Simulation summary

Within LAK ΔSCF on r2SCAN geometries, an O atom (bonded to 4 Hf at 2.02 to 2.56 Å; 3.6 Å from the defect's centre; 3.3 Å into the amorphous HfO2 from the electrode's outer plane) at an O vacancy (3.8 Å into the amorphous HfO2 from the electrode's outer plane) in a stack of amorphous HfO2 between Ti3AlC(001) electrodes (remark: atoms' shifts narrowly missed their lab check; one small model of the interface; the stack's own moments are left out; the oxide's binding energies are probably too high) is found to have an O 1s BE (vs. EF, calibrated to one measured line) of 531.24 eV.
Within r2SCAN ΔSCF on r2SCAN+rVV10 geometries, an O atom (in C2H6GaO; bonded to H and Ga; accepting an H bond from O) of the adsorbed product of the step O-GaEt2* + H2O → O-GaEt(OH)* + C2H6 (earlier: GaEt3 binds at O-H and loses Et as C2H6) on hydroxylated bixbyite In2O3(111) surface with 3.4 bridging OH groups per nm² (surface concentration Γ = 0.56 nm⁻²) (remark: its lab check passed, but had no case like this; the product may have lower forms) is found to have a BE(O 1s) relative to E_vac of the surface prior to adsorption (single-line experimental calibration) of 536.03 eV, an O 1s core-level shift with respect to the substrate line of 2.16 eV, an O 1s initial-state shift vs. the substrate line of 0.38 eV and a ΔBE_final(O 1s) vs. substrate peak of 1.78 eV.
A surface O atom (bonded to 2 Si, and to Sn of the adsorbate; 0.7 Å below the adsorbate-free surface's top heavy atom) beside intact adsorbed Sn(NMe2)4 on dried amorphous SiO2, with strained, exposed Si and 1.4 free OH per nm² (coverage 0.69 per nm²) was studied in PBEsol ΔSCF on r2SCAN+rVV10 geometries (remark: its lab check passed, but had no case like this; one small patch, and a learned potential made the glass; the surface is metastable, as it has a lower form), where its BE(O 1s) relative to E_vac of the surface prior to adsorption (single-line experimental calibration) equals 537.16 eV and its O 1s core-level shift with respect to the substrate line equals -1.02 eV.
An O atom (bonded to C; accepting 2 H bonds from O) of intact adsorbed hexafluoroacetylacetone (enol) on hydroxylated (-111) facet of m-HfO2 bearing 2.3 terminal and 2.3 bridging OH groups plus 2.3 adsorbed H2O per nm² (surface concentration Γ = 0.76 nm⁻²) was studied in r2SCAN ΔSCF on r2SCAN+rVV10 geometries (remark: its lab check passed, but had no case like this; at best metastable, as a reacted form is lower; a bond of the surface opens), where its BE(O 1s) relative to E_vac of the surface prior to adsorption (single-line experimental calibration) equals 536.37 eV, its O 1s core-level shift with respect to the substrate line equals 1.63 eV, its O 1s initial-state shift vs. the substrate line equals 0.76 eV and its ΔBE_final(O 1s) vs. substrate peak equals 0.87 eV.
A surface O atom (bonded to 2 Al, and to Si of the adsorbate; 0.1 Å above the adsorbate-free surface's top heavy atom) beside reacted SiMe2Cl2 (split into C2H6ClSi (on O) and Cl (on Al)) on bare α-Al2O3(0001) (coverage 0.73 per nm²) was studied in HSE06 ΔSCF on r2SCAN+rVV10 geometries (remark: its lab check passed, but had no case like this; other products may be lower), where its BE(O 1s) relative to E_vac of the surface prior to adsorption (single-line experimental calibration) equals 536.89 eV and its O 1s core-level shift with respect to the substrate line equals 1.66 eV.
Within HSE06 ΔSCF on r2SCAN+rVV10 geometries, a surface O atom (bonded to 2 Ti, and to Al of the adsorbate; level with the adsorbate-free surface's top heavy atom) beside intact adsorbed AlCl3 on clean (101) face of TiO2 in the anatase structure (surface concentration Γ = 0.86 nm⁻²) (remark: its lab check passed, but had no case like this) is found to have a BE(O 1s) relative to E_vac of the surface prior to adsorption (single-line experimental calibration) of 536.33 eV and an O 1s core-level shift with respect to the substrate line of 0.69 eV.
Within HSE06 ΔSCF on r2SCAN+rVV10 geometries, a surface O atom (bonded to 3 Zr, and to Al of the adsorbate; 0.9 Å below the adsorbate-free surface's top heavy atom) beside intact adsorbed AlMe2Cl on hydroxylated monoclinic ZrO2(-111), with 4.5 bridging OH per nm² (coverage 0.75 per nm²) (remark: its lab check passed, but had no case like this; partly dissociated, with a bond stretched by over 18%; a bond of the surface opens) is found to have a BE(O 1s) relative to E_vac of the surface prior to adsorption (single-line experimental calibration) of 535.01 eV and an O 1s core-level shift with respect to the substrate line of 0.38 eV.
Within HSE06 ΔSCF on r2SCAN+rVV10 geometries, a surface O atom (bonded to 2 H and 2 La; donating 2 H bonds to O; 0.3 Å above the adsorbate-free surface's top heavy atom) beside reacted HBr (split into Br (on La) and H (on O)) on (0001)-oriented hexagonal La2O3 with a hydroxylated surface carrying 10.0 OH sites per nm² (surface concentration Γ = 0.83 nm⁻²) (remark: its lab check passed, but had no case like this; one of several forms of this termination; the surface is metastable, as it has a lower form; other products may be lower; a little less sure, as it converged slowly) is found to have a BE(O 1s) relative to E_vac of the surface prior to adsorption (single-line experimental calibration) of 536.19 eV.
An O atom (bonded to 2 O) of intact adsorbed O3 on adsorbate-free cubic-phase TaN(100) with structural distortion (surface concentration Γ = 0.65 nm⁻²) was studied in PBEsol ΔSCF on r2SCAN+rVV10 geometries (remark: its lab check passed, but had no case like this; the thin slab distorts; the surface is metastable, as it has a lower form; the slab is probably too thin, so it may be 0.4 eV off; at best metastable, as a reacted form is lower), where its O 1s core-level binding energy relative to EF (calibrated against one experimental peak) equals 532.51 eV.
An O atom (bonded to C and Ru, and to Mo of the surface; one of 3 alike) of intact adsorbed Ru(acac)3 on bare Mo(110) surface (surface concentration Γ = 0.65 nm⁻²) was studied in RPBE ΔSCF on r2SCAN+rVV10 geometries (remark: its lab check passed, but had no case like this; partly dissociated, with a bond stretched by over 18%; at best metastable, as a reacted form is lower), where its O 1s core-level binding energy relative to EF (calibrated against one experimental peak) equals 531.58 eV.
Within PBEsol ΔSCF on r2SCAN+rVV10 geometries, an O atom (bonded to 3 Ta of the surface) of reacted NO (split into N (on Ta) and O (on Ta)) on bare Ta(110) (coverage 0.81 per nm²) (remark: other products may be lower) is found to have an O 1s core-level binding energy relative to EF (calibrated against one experimental peak) of 530.79 eV.
A surface O atom (bonded to H and Zn, and to Hf of the adsorbate; donating an H bond to O; 0.5 Å above the adsorbate-free surface's top heavy atom; one of 2 alike) beside intact adsorbed HfCp(NMe2)3 on (0001) face of wurtzite-structure ZnO after hydroxylation, carrying 5.6 OH bridges per nm² (surface concentration Γ = 0.92 nm⁻²) was studied in r2SCAN ΔSCF on r2SCAN+rVV10 geometries (remark: its lab check passed, but had no case like this; the slab has an unscreened polarization field; partly dissociated, with a bond stretched by over 18%; the slab's own field lowers the top's lines by roughly 0.2 eV against the substrate's; a bond of the surface opens), where its BE(O 1s) relative to E_vac of the surface prior to adsorption (single-line experimental calibration) equals 533.76 eV, its O 1s core-level shift with respect to the substrate line equals 0.48 eV and its O 1s initial-state shift vs. the substrate line equals -0.39 eV.
Within RPBE ΔSCF on r2SCAN+rVV10 geometries, an O atom (bonded to C and Ti, and to Cu of the surface; one of 2 alike) of intact adsorbed Ti(OMe)4 on bare Cu(111) surface (surface concentration Γ = 1.14 nm⁻²) (remark: its lab check passed, but had no case like this) is found to have an O 1s core-level binding energy relative to EF (calibrated against one experimental peak) of 531.58 eV.
An O atom (bonded to W, and to Ir of the surface) of intact adsorbed WOCl4 on bare Ir(111) (coverage 0.98 per nm²) was studied in PBEsol ΔSCF on r2SCAN+rVV10 geometries (remark: its lab check passed, but had no case like this; partly dissociated, with a bond stretched by over 18%; at best metastable, as a reacted form is lower), where its O 1s core-level binding energy relative to EF (calibrated against one experimental peak) equals 530.47 eV.
Within PBEsol ΔSCF on r2SCAN+rVV10 geometries, an O atom (in CHO2; bonded to C, and to 2 Y of the surface) of reacted HCOOH (split into CHO2 (on Y) and H (on O)) on bare bixbyite Y2O3(111) (coverage 0.52 per nm²) (remark: its lab check passed, but had no case like this; other products may be lower) is found to have a BE(O 1s) relative to E_vac of the surface prior to adsorption (single-line experimental calibration) of 537.08 eV and an O 1s core-level shift with respect to the substrate line of 3.03 eV.
Within r2SCAN ΔSCF on r2SCAN+rVV10 geometries, an O atom (in C3H7AlO; bonded to C and Al, and to Ga of the surface) of the adsorbed product of the step O-H* + O-AlMe(OiPr)* → (O)2Al(OiPr)* + CH4 (earlier: AlMe2(OiPr) monomer binds at O-H and loses Me as CH4) on amorphous InGaZnO4 with 6.9 OH per nm² (coverage 0.86 per nm²) (remark: its lab check passed, but had no case like this; one small patch, and a learned potential made the glass; the surface is metastable, as it has a lower form; the product may have lower forms) is found to have a BE(O 1s) relative to E_vac of the surface prior to adsorption (single-line experimental calibration) of 536.96 eV, an O 1s core-level shift with respect to the substrate line of 2.41 eV, an O 1s initial-state shift vs. the substrate line of 1.20 eV and a ΔBE_final(O 1s) vs. substrate peak of 1.21 eV.